compound	case	theory	remark	result
Mo((CH3)3CN)(N(CH3)2) adsorbed on Mo/Si-terminated tetragonal MoSi2(110)	-	rev-vdW-DF2	-	nearest-neighbour Mo_ads–Si_surf distance 2.36 Å; shortest adsorbate-surface Mo-Mo bond length 2.88 Å; nearest-neighbour N_ads–Mo_surf distance 2.03 Å; largest C-C bond length inside the adsorbate 1.54 Å; longest Mo-N bond length in the adsorbate 2.17 Å; longest C-N bond length in the adsorbate 1.48 Å
MoBr adsorbed on Si-terminated Mo<sub>3</sub>Si(110) precovered with 8.9 O per nm²	slab area 1.35 × 10⁻¹⁴ cm² per cell	rev-vdW-DF2	the surface itself rearranges; the layer rearranges into a lower form than its reference	nearest-neighbour Mo_ads–Si_surf distance 2.37 Å; shortest adsorbate-surface Mo-Mo bond length 2.77 Å; internal Mo-Br bond length of the adsorbate 2.39 Å